Calculated properties

When cubic intermetallic LaLi [Pm-3m, #221] is calculated with vdW-DF-C09, the near-Fermi-level density of states (DOS, window half-width ≈ 0.2 eV) is 1.525 states/eV per atom and the ⟨v_F⟩ is 3.746 10⁵ m/s.
When hexagonal intermetallic NiPtAu2 [P-6m2, #187] is calculated with LDA, the near-Fermi-level density of states (DOS, window half-width ≈ 0.2 eV) is 0.991 states/eV per atom, the ⟨v_F⟩ is 3.388 10⁵ m/s, the spin polarisation in the vicinity of the Fermi level is -41.57 % and the maximum local spin moment is 0.289 μB.
When orthorhombic hafnium titanium germanide (HfTiGe2) [Pmma, #51] (uniaxially strained by -2.4% along [001]) is calculated with WC, the near-Fermi-level density of states (DOS, window half-width ≈ 0.2 eV) is 0.487 states/eV per atom.
When monoclinic VNiGeSi [Pm, #6] is calculated with PBEsol, the near-Fermi-level density of states (DOS, window half-width ≈ 0.2 eV) is 0.461 states/eV per atom.
When CoTi [Pm-3m] (at 6 GPa) is calculated with r²SCAN, the near-Fermi-level density of states (DOS, window half-width ≈ 0.2 eV) is 1.382 states/eV per atom.
When calcite-type VBO3 [R-3c] (+1% biaxial strain in the (0001) plane) is calculated with PBE, the near-Fermi-level density of states (DOS, window half-width ≈ 0.2 eV) is 0.443 states/eV per atom, the spin polarisation in the vicinity of the Fermi level is 100 %, the maximum local spin moment is 1.607 μB, the energy difference ΔE with respect to the unstrained lattice is 2.218 meV atom⁻¹ and the mean in-plane normal stress in the tension-positive convention is 3.936 GPa.
When ScTa [P4/mmm] is calculated with LDA, the near-Fermi-level density of states (DOS, window half-width ≈ 0.2 eV) is 1.311 states/eV per atom.
We ran rVV10 on orthorhombic molybdenum vanadium phosphide (MoVP2) [Imm2, #44] (with the lattice vectors of NbVP2) and found that its near-Fermi-level density of states (DOS, window half-width ≈ 0.2 eV) is 0.608 states/eV per atom and its ⟨v_F⟩ is 3.229 10⁵ m/s.